First-principles data

Within ωB97M-V/C-PCM//B3LYP-D4, neutral hydrolysis of the Si–O bond in SiF3-OPO(OH)2 (a cluster model of phosphosilicate glass) in aqueous solution (neat H₂O, associative path, 3 added explicit H₂O) (remark: this method missed its lab check) is found to have a relative Gibbs energy of the pre-reactive complex (25 °C, separated reactants as zero) of 0.2 kJ mol⁻¹, a ΔG‡(TS1) vs. separated reactants (Si–O formation, 25 °C) of 7.4 kJ mol⁻¹, a Gibbs free energy of the first intermediate (adduct) relative to the separated reactants at 25 °C of -19.3 kJ mol⁻¹, a relative Gibbs energy of TS2 (hydrogen transfer, 25 °C, separated reactants as zero) of -7.0 kJ mol⁻¹, a ΔG(IM2) relative to isolated reactants (adduct, T = 25 °C) of -26.3 kJ mol⁻¹ and a G_rel of the 3rd TS (Si-O bond-breaking step, T = 25 °C, zero at isolated reactants) of -17.9 kJ mol⁻¹.
the reaction AlClI3* → AlI3* + Cl* on Al/Co-terminated CoAl(110) was studied in r2SCAN+rVV10//rev-vdW-DF2 (remark: this method puts whole depositions too far uphill; an adsorbate has partly split; the slab's lower magnetic state isn't used), where its energy change of the surface reaction, each species adsorbed on its own equals -1.15 eV.
The reaction Hf-O + H2O → Hf-OH + H-O of one molecule with one Hf-O bond in HfO2 with an amorphous structure (for one 2.2 Å Hf–O linkage taken as typical, its attacked Hf having 6 bonds to O and its outgoing O bridging 4 Hf at 99°, 102° and 105° to the linkage) was studied in r2SCAN+rVV10 (remark: barely checked against measurements; a learned potential made the glass; other bonds change too; probably about 0.2 eV too low, to judge by coupled cluster on molecules; the search is unsure in glasses with a metal; includes the molecule's move from another atom, where it may react more easily; the attacked bond doesn't fully break; a higher saddle may lie on the way), where its transition-state energy above the molecule's lowest state beside the bond equals 3.01 eV.
A Zn atom (bonded to 4 O; 2.41 Å from the defect) at an O vacancy holding two H (charge +2; as one H on metal and a hydroxyl; the missing O was bonded to 3 In; nearest metals In at 2.1 Å, In at 2.2 Å, In at 2.9 Å, Zn at 3.5 Å and In at 3.6 Å) in amorphous In-Zn oxide (In:Zn = 1:5) was studied in HSE06 on r2SCAN geometries (remark: such values missed their lab check; a learned potential made the glass), where its ⁶⁷Zn quadrupole coupling C_Q (eQV_zz/h) equals -16.9 MHz.
Cl atom loss from gaseous MoCl3(NH2) to form MoCl2(NH2) was studied in B2GP-PLYP-D3(BJ)//ωB97X-D3(BJ) (remark: not checked against measurements), where its bond dissociation energy at 0 K equals 3.44 eV.
The reaction O-H* + MoO2Br2 → O-MoOBr2(OH)* on OH/NH-covered β-Si3N4(0001), with 6.0 OH nm⁻² and 6.0 NH nm⁻² (supercell area 1.50 nm², p_gas = 10 Pa) was studied in transition-state theory on optB88-vdW//r2SCAN+rVV10 (remark: r2SCAN+rVV10 missed its lab check on sticking probabilities; a lower path may exist; the slab has a lower form; with estimated vibrations), where its decadic logarithm of the rate coefficient in s⁻¹ for reaction out of the adsorbed state at 250 °C equals 1.6.
Within optB88-vdW//rev-vdW-DF2, the elementary step NH3* → NH2* + H* on NH-covered Ru(0001) with 9.8 preadsorbed NH per nm² (slab cell with a surface area of 1.02 nm²) (remark: not checked against measurements; the layer rearranges into a higher form than its reference, and a lower one may exist) is found to have an energy change of the surface reaction, each species adsorbed on its own of 0.46 eV.
Within ωB97M-V//r2SCAN+rVV10, the reaction Ru(C5H5)* + H2 → RuH(C5H5)* + H* (with that H on an atom that held the fragment) on hydroxylated monoclinic ZrO2(-111), with 4.5 bridging OH per nm², carrying the product of O-H* + RuCp2 → O-Ru(C5H5)* + CpH (in-plane cell area 1.33 nm²) (remark: not checked against measurements; a lower path may exist; the precursor's own reaction is doubtful) is found to have an activation barrier from the adsorbed state of 1.05 eV and a ΔE‡ relative to the separated reactants of 0.93 eV.
gaseous ZnEt2(NCMe)⁻ (doublet, anion of: (acetonitrile)diethylzinc) was studied in ωB97X-D3(BJ) (remark: the ion is at best metastable), where its Zn(center)–C(ligand) distance equals 2.026 Å, its interatomic distance d(Zn-N) equals 1.990 Å, its ∠C–Zn–C equals 136 degrees and its angle C-Zn-N equals 112 degrees.
Within LAK on r2SCAN geometries, an In atom (neighbours O at 1.98, 2.06, 2.11 and 2.20 Å; nearest metal Ga at 3.34 Å; 4.55 Å from the defect) at an O vacancy (charge +1; the missing O was bonded to 2 Ga and 2 Zn; nearest metals Ga at 1.7 Å, Ga at 1.9 Å, Zn at 2.5 Å, Zn at 3.3 Å and Zn at 3.7 Å) in a-InGaZnO4 (low density, 5.24 g/cc) (remark: a learned potential made the glass; this form is never the stable one in HSE06) is found to have a s contribution to the local spin moment in the PAW sphere of 0.002 electrons, a np↑ − np↓ within the atomic PAW sphere of 0.001 electrons and a d contribution to the atomic spin moment inside the PAW sphere of 0.000 electrons.
an isolated neutral Cl–Mo atom pair (unrestricted formalism, lowest electronic state obtained) was studied in scalar-relativistic r2SCAN, where its number of excess majority-spin electrons at a distance of 0.6 Å equals 3, its number of excess majority-spin electrons at a distance of 0.7 Å equals 1, its number of excess majority-spin electrons at a distance of 0.8 Å equals 3, its number of excess majority-spin electrons at a distance of 0.9 Å equals 3, its number of excess majority-spin electrons at a distance of 1 Å equals 1 and its number of excess majority-spin electrons at a distance of 1.1 Å equals 1.
A surface Rh atom (bonded to 9 Rh, and to Al of the adsorbate; level with the adsorbate-free surface's top heavy atom) beside intact adsorbed AlMe2Cl on pristine rhodium (111) substrate (adsorbate coverage of 1.01 per nm²) was studied in RPBE ΔSCF on r2SCAN+rVV10 geometries (remark: its lab check passed, but had no case like this; partly dissociated, with a bond stretched by over 18%; at best metastable, as a reacted form is lower), where its Rh 3d5/2 binding energy (referenced to the Fermi level, calibrated to one measured line) equals 306.81 eV and its EB(Rh 3d5/2) − EB(substrate Rh 3d5/2) equals -0.41 eV.
Within optB88-vdW//rev-vdW-DF2, loss of one I atom from adsorbed SiH2I to the surface, forming SiH2* and I*, on Si-terminated TaSi2(10-12) (remark: not checked against measurements; the surface itself rearranges) is found to have an energy change of the surface reaction, each species adsorbed on its own of -0.59 eV.
Within r2SCAN+rVV10, monoclinic (P21/c) HfO2 with Al on 12.5% of cation sites and F on 6.25% of anion sites (cell and ions relaxed to zero stress, single Hf28Al4O60F4 SQS cell) is found to have an effective coordination number of aluminum of 5.1, an average first-shell bond length of Al of 1.881 Å, an effective coordination number of hafnium of 6.5, an average first-shell bond length of Hf of 2.114 Å, an effective coordination number of oxygen of 3.2 and an average first-shell bond length of O of 2.080 Å.
Within r2SCAN, the Σ13 (510)[001] symmetric tilt grain boundary in rock-salt TiN is found to have a min. N-N interatomic distance, d_min of 2.83 Å, a smallest distance between an nitrogen atom and any titanium atom of 1.93 Å and a min. Ti-Ti interatomic distance, d_min of 2.80 Å.
The etch step (*Ge)3GeH + HF(g) + H2O(g) → (*Ge)2GeHF + *GeH + H2O(g) (HF breaking the Ge-Ge back bond, with H2O as the proton's relay) on Ge(111), with one H on each top Ge atom (1.25 nm² cell) was studied in r2SCAN+rVV10, where its TS imaginary frequency (lower bound) equals 696 cm-1.